{"compound": "PaInLiCl6", "space_group": "P-31c, No. 163", "method": "r2SCAN+rVV10 shifted to the HSE06 gap", "static index of refraction (electronic only)": 1.76, "electronic contribution to the dielectric constant": 3.10, "index of refraction at 589 nm": 1.79, "birefringence in the long-wavelength limit": 0.005, "Δn at 589 nm": 0.007, "Abbe number Vd": 33}
{"compound": "K2ZnPb", "space_group": "Cmcm", "method": "r²SCAN", "effective mass of holes in the a direction [m_e]": 0.56, "hole eff. mass (c direction) [m_e]": 0.72, "m*h,b [m_e]": 2.2}
{"compound": "Al2Sc", "space_group": "P63/mmc, No. 194", "method": "r²SCAN", "bare plasma frequency ωpl [eV]": 2.97, "root-mean-square Fermi velocity [×10⁵ m/s]": 3.46, "λ × ρ0 [×10⁻¹⁶ Ω m²]": 20.3, "minimum plasma energy ħω_p [eV]": 1.69, "maximum plasma frequency [eV]": 3.44, "ρ0λ along the best axis [×10⁻¹⁶ Ω m²]": 15.5}
{"compound": "Zn6CuMn", "space_group": "P4/mmm, No. 123", "method": "r²SCAN", "dNN(Cu–Zn) [Å]": 2.60, "NN Zn–Zn separation [Å]": 2.60, "dNN(Mn–Zn) [Å]": 2.66}